| Compound | Symmetry | Functional | Bulk modulus B [GPa] |
|---|---|---|---|
| hexagonal Zn2ScAlO5 | P6_3/mmc | r2SCAN meta-GGA | 181 |